formula & space group & case & method & remark & result \\
\hline
PtAlGe & F-43m, cubic & - & PET-OMat-S (machine-learned potential) & - & mean atomic volume 17.9 Å³ per atom \\
LaYCu$_2$Se$_4$ & P-3m1, trigonal & - & SevenNet-0 (machine-learned potential) & - & mean atomic volume 30.9 Å³ per atom \\
GaAl3P3Sb & Pmm2 & - & HSE06 & doubtful & m$_h$* (harmonic average over directions) 0.361 m₀ \\
Ag$_3$SiF$_7$ & Cm, monoclinic & +4.5% biaxial strain in the (100) plane, other dimensions held & DD-r2SCANH+SOC & - & calculated lowest direct bandgap 5.584 eV \\
LaYInZn & F-43m, cubic & - & PBEsol+SOC & - & formation enthalpy -0.41 eV atom⁻¹ \\
ScAl2N3 & P3m1 & at 8 GPa & HSE06+BSE & - & E$_B$ of the lowest-lying direct exciton 0.475 eV; energy of the first bright exciton 3.862 eV; 589 nm refractive index with excitonic contributions included 2.453 \\
La2Se3 & R-3c & - & r²SCAN & - & lowest zone-center optical phonon frequency (negative if imaginary) 51.86 cm^-1; average high-frequency dielectric constant 5.979; isotropically averaged refractive index n(λ → ∞) 2.445; birefringence Δn (n$_e$ − n$_o$) -0.035 \\
NaSbSe$_2$ & R-3m, rhombohedral & - & PET-OMat-S (machine-learned potential) & - & mean atomic volume 26.5 Å³ per atom \\